Computed values

Within r2SCAN, an In atom (bonded to 5 O; 3.90 Å from the defect) at an O vacancy (charge 0; the missing O was bonded to 1 Ga and 2 Zn; nearest metals Zn at 1.4 Å, Zn at 1.6 Å, Ga at 1.6 Å, Zn at 3.5 Å and Ga at 3.6 Å) in a-InGaZnO4 (low density, 5.24 g/cc) (remark: not checked against measurements; a learned potential made the glass; with the core hole its sign may differ) is found to have an In 1s binding energy shift in the initial-state approximation, relative to the In mean in the pristine film of 0.00 eV and a defect-induced initial-state shift in the In 1s binding energy of the same atom of -0.04 eV.